Calculated properties

When the (20-1) surface of Ba2BiSbO6 (C2/m) (ending in half a plane of Bi over BaO2, from the bulk band edges) is calculated with HSE06 hybrid DFT, the ionization potential (IP) is 3.80 eV. We ran r2SCAN with HSE06 band edges on a N atom occupying an O lattice site (N_O) in Al7Sr6O16F (I-42d, #122) (16e site (0.04, 0.2, 0.73)) and found that its unpaired electron count at charge +1 is 2, its unpaired electron count at charge 0 is 1 and its unpaired electron count at charge -1 is 0.00. When the (010) surface of C8H7CoN3O2S2 (P-1, #2) (terminated by H (out of HN) over H, S, a half-occupied layer of C, H (out of CH2), CHO (out of C3HO), 2 C (out of C3HO), N, CH (out of CH2), a half-occupied layer of C, H, N (out of HN) and CS, from the bulk band edges) is calculated with r2SCAN+rVV10, the ionization potential (IP) is 5.54 eV. We ran HSE06 hybrid DFT on a Ce atom occupying an Al lattice site (Ce_Al) in aluminum nitride AlN and found that its emission bandwidth at room temperature for electron capture by a center of charge +1 is 0.60 eV. We ran r2SCAN with HSE06 band edges on a Sn atom occupying a Bi lattice site (Sn_Bi) in Bi4Ge3O12 (I-43d, #220) (under the most favorable growth conditions for the defect) and found that its midgap formation energy is 1.47 eV. When a H interstitial (H_i) in PdNa2P2O7 (C2/c, #15) is calculated with DD-RSH-CAM, the charge-state transition level (0/+) referenced to the VBM is 4.01 eV, the charge-state transition level (0/+) under the CBM is 2.99 eV, the charge-state transition level (-/0) referenced to the VBM is 5.48 eV and the charge-state transition level (-/0) under the CBM is 1.52 eV. We ran r2SCAN+rVV10 on Bi2PbSe2S2 (R-3m, #166) and found that its exfoliation energy per unit area is 18.3 meV Å⁻², its exfoliation energy per atom is 39 meV per atom and its single-layer ionization energy (IE) is 6.17 eV. When a configurationally random alloy of Rh0.5Sb1.5Se3 (Pnma, #62) is calculated with r2SCAN+rVV10 (remark: The cell didn't keep the structure that is given, since its atoms moved up to 1.2 Å from their sites, so its values are those of a distorted form), the volume per atom is 25.6 Å^3/atom.